Simulation summary

Q: What does DFT-PBEsol give for a neutral vacancy on the O sublattice (V_O) (3-fold site) in AlInO3 in P63/mmc (30-atom supercell, elemental reference states)?
A: The defect formation energy is 6.3 eV.

Q: What does RPBE give for a neutral vacancy on the S sublattice (V_S) (next to 5 Bi and 1 Sb) in a sheet of Bi3SbS3Te3 (20-atom supercell, elemental reference states)?
A: The defect formation energy is 1.7 eV.

Q: What does MS2 give for a neutral Al-on-In antisite (Al_In) in AlGa2InP4 in Amm2 (32-atom supercell, elemental reference states) (remark: doubtful: it includes the strain energy of another functional's geometry)?
A: The defect formation energy is -1.3 eV.

Q: What does optB88-vdW give for a neutral vacancy on the Ge sublattice (V_Ge) (site 4 of 4) in Sn3Si5C4Ge4 in P3m1 (48-atom supercell, elemental reference states) (remark: doubtful: it includes the strain energy of another functional's geometry)?
A: The defect formation energy is -2.3 eV.

Task: estimate the DFT-PBEsol result for a neutral vacancy on the Sb sublattice (V_Sb) in ordered InP0.5Sb0.5 in R3m (28-atom supercell, elemental reference states).
Answer: defect formation energy 1.4 eV

Task: estimate the DFT-PBEsol result for a neutral Ti vacancy in TiO2-II in Pbcn (24-atom cell, O-rich).
Answer: defect formation energy 6.0 eV

Task: estimate the DFT-PBEsol result for a neutral Al-on-Ga antisite (site 1 of 4) in Ga2AlN3 in P3m1 (48-atom cell, from the pure elements).
Answer: defect formation energy -1.8 eV

Task: estimate the DFT-r2SCAN result for a neutral vacancy on the Ir sublattice (V_Ir) in L12 Ir3Ta in Pm-3m (supercell of 32 atoms, under iridium-rich conditions).
Answer: defect formation energy 3.4 eV

Q: What does DFT (LDA) give for a neutral vacancy on the S sublattice (V_S) (site 3 of 4) in MoSTe in P3m1 (36-atom supercell, elemental reference states) (remark: doubtful: it includes the strain energy of another functional's geometry)?
A: The defect formation energy is 3.3 eV.

Task: estimate the PET-OMat-S (machine-learned potential) result for a neutral interstitial N atom (N_i) in C15 Al2Ca in Fd-3m (supercell of 24 atoms, under calcium-rich conditions).
Answer: defect formation energy -0.8 eV

Task: estimate the PET-OMat-S+D3(BJ) (machine-learned potential) result for a neutral vacancy on the N sublattice (V_N) (site 3 of 4) in Al2GaInN4 in Pm (32-atom supercell, elemental reference states).
Answer: defect formation energy 3.2 eV

Q: What does PET-OMAD-S (machine-learned potential) give for a neutral C-on-N antisite in Hf3CN2 in P-3m1 (under +0.8% of biaxial strain in the (0001) plane ({111} on the underlying cubic axes), 24-atom cell, from the pure elements)?
A: The defect formation energy is 1.6 eV.

Task: estimate the MS2 result for a neutral interstitial H atom (H_i) in ordered Ge0.625Si0.375 in P3m1 (supercell of 32 atoms, under germanium-rich conditions) (remark: doubtful: it includes the strain energy of another functional's geometry).
Answer: defect formation energy 1.6 eV

Task: estimate the PET-OMat-S (machine-learned potential) result for a neutral vacancy on the C sublattice (V_C) (site 1 of 2) in TiZrHf6C2N6 in Pm (32-atom supercell, elemental reference states).
Answer: defect formation energy 2.0 eV

Task: estimate the PET-OMat-S (machine-learned potential) result for a neutral Na-on-Pt antisite (Na_Pt) (6-fold site) in Pt2NaSe3 in P63mc (24-atom supercell, elemental reference states).
Answer: defect formation energy 1.4 eV

Task: estimate the SevenNet-0+D3(BJ) (machine-learned potential) result for a neutral vacancy on the In sublattice (V_In) in wurtzite InAs (supercell of 36 atoms, under arsenic-rich conditions).
Answer: defect formation energy 1.3 eV